anatase TiO2 with 2 Gd for Ti and 1 O vacancy in 8 formula units, lowest arrangement found, stress-free, space group P1, the ideal anatase cell's axes a ≤ b, single domain at 0 K and fixed strain | DFT (PBEsol) (remark: the same calculation in r2SCAN+rVV10 missed its lab check; the anatase cell is probably only metastable; the anatase cell is partly reconstructed) | permittivity between fields of ±1 MV/cm (along c) 23.8 | polarization induced by 1 MV/cm (along c, in the stiffer sense) 2.01 μC/cm² | energy density stored at 1 MV/cm (along c, in the stiffer sense) 1.00 J/cm³ | polarization induced by 1 MV/cm (along c, in the softer sense) 2.03 μC/cm² | energy density stored at 1 MV/cm (along c, in the softer sense) 1.01 J/cm³
a single Ni adatom on Ta(110) | transition-state theory on PBEsol with r2SCAN+rVV10's prefactor (remark: the same calculation in r2SCAN+rVV10 missed its lab check on barriers) | rate per path of hopping in the easiest direction (25 °C) 4700 s⁻¹ | rate per path of hopping in the easiest direction (100 °C) 250000 s⁻¹ | rate per path of hopping in the easiest direction (250 °C) 2.3e+07 s⁻¹ | rate per path of hopping in the easiest direction (400 °C) 2.8e+08 s⁻¹
gas-phase dissociative electron attachment e⁻ + Ir(hfac)(CO)2 → Ir(hfac)(CO)⁻ + CO, hfac: hexafluoroacetylacetonato | ωB97M-V//ωB97X-D3(BJ) (remark: not checked against measurements) | thermochemical threshold energy at 0 K 0.40 eV
CuAuSn (I4/mmm, tetragonal), (001) top surface, current in that plane and perpendicular to [100], single crystal with fully diffuse surfaces | r2SCAN + a Boltzmann size-effect model (remark: not checked against measurements; its bulk resistivity comes from a calculation that missed its lab check) | square-wire resistivity at 295 K (5 nm wide) 28.4 μΩ cm | square-wire resistivity at 295 K (10 nm wide) 18.5 μΩ cm | square-wire resistivity at 295 K (20 nm wide) 13.5 μΩ cm